Simulation summary

Formula & Space group & Case & Theory & Result \\
\hline
SrPt4As6 & C2/c & - & HSE06 & net magnetization 0.00 μ_B/atom \\
Sc₄Te₄Se & C2/m & - & r2SCAN+rVV10 & net magnetization 0.00 μ_B/atom \\
SnIBr & Pnma & - & r2SCAN with the gap of HSE06, with independent particles & extinction coefficient κ of the film at a wavelength of 248 nm 2.16; index of refraction of the film at 248 nm 2.68 \\
Ta5As4 & I4/m & (110) surface & r2SCAN+rVV10 & work function 4.08 eV \\
Co₂NiB & Pnma & - & r²SCAN & net magnetization 0.82 μ_B/atom \\
MnFe6Ge2 & P-3m1 & - & r²SCAN & net magnetization 0.00 μ_B/atom \\
Sr₂La₃C₁₀ & I4/mmm & - & r2SCAN, from the optical spectrum & Drude plasma frequency 3.73 eV \\
RbErSbF₇ & Cmcm & gap: G0W0 & the Bethe-Salpeter equation (on r2SCAN's bands) & lowest singlet exciton binding energy from the Bethe–Salpeter equation 1.703 eV; energy offset ΔE of the lowest optically bright exciton from the lowest singlet state 0.000 meV; energy of the first non-dark singlet exciton relative to the lowest singlet 0.000 meV; total oscillator strength f_tot of the first bright exciton 2.53 per nm³; lowest bright exciton oscillator strength for optimally polarised light 7.6 per nm³; E(S_1) − E(T_1) 1391.7 meV \\